First-principles data

a-InGaZnO4 obtained at a quenching rate of 3 K ps⁻¹, O atom (bonded to 1 In, 1 Ga and 1 Zn; 3.86 Å from the defect) at interstitial H (charge -1; as a hydroxyl; nearest metals In at 2.3 Å, Ga at 2.5 Å, In at 2.5 Å, Ga at 2.8 Å and Zn at 3.0 Å)
functional: HSE06 on r2SCAN geometries
remark: such values missed their lab check; a learned potential made the glass; metals trap two of the electrons, and in HSE06 such forms are almost never as stable as charge +1
C_Q (e²qQ/h) of ¹⁷O: 4.11 MHz